Simulation summary

Task: estimate the RPA@r2SCAN result for rhombohedral scandium indium selenide Sc$_2$InSe (R3m, rhombohedral).
Answer: formation energy -1.0 eV per atom

Task: estimate the r2SCAN result for HgZn2Cd2STe4 (P1).
Answer: formation energy -0.5 eV per atom

Task: estimate the r2SCAN result for orthorhombic Ru-Ni-Sn compound Ru$_2$NiSn$_3$ (Cmmm, orthorhombic).
Answer: formation energy -0.1 eV per atom

Q: What does r2SCAN give for orthorhombic SbB$_3$N$_4$ (Amm2, orthorhombic) (remark: doubtful)?
A: The formation energy is -0.4 eV per atom.

Q: What does PET-OMat-S (machine-learned potential) give for tetragonal iron nickel silicide Fe$_2$NiSi (P4/mmm, tetragonal)?
A: The formation energy is -0.3 eV per atom.

Q: What does MACE-MPA-0 (machine-learned potential) give for orthorhombic Ga$_5$N$_2$P$_2$As (Imm2, orthorhombic)?
A: The formation energy is -0.3 eV per atom.

Q: What does PBEsol give for trigonal ordered Mg$_{0.5}$Zn$_{0.5}$Te (P3m1, trigonal)?
A: The formation energy is -0.6 eV per atom.

Q: What does r2SCAN give for orthorhombic Pt-Co compound PtCo$_3$ (Imm2, orthorhombic)?
A: The formation energy is -0.1 eV per atom.

Q: What does PBEsol give for MgGa2S2Se2 (P1)?
A: The formation energy is -0.8 eV per atom.

Task: estimate the HSE06 result for cubic lithium barium tantalum oxide LiBa$_4$Ta$_3$O$_{12}$ (Im$\bar{3}$m, cubic).
Answer: formation energy -3.1 eV per atom

Q: What does LDA give for tetragonal Zr-Pt-Cu compound Zr$_4$PtCu (I422, tetragonal) (remark: doubtful: it includes the strain energy of another functional's geometry)?
A: The formation energy is -0.4 eV per atom.

Q: What does MACE-MPA-0 (machine-learned potential) give for hexagonal bismuth copper silver oxide Bi$_2$CuAgO$_4$ (P$\bar{6}$m2, hexagonal)?
A: The formation energy is -1.0 eV per atom.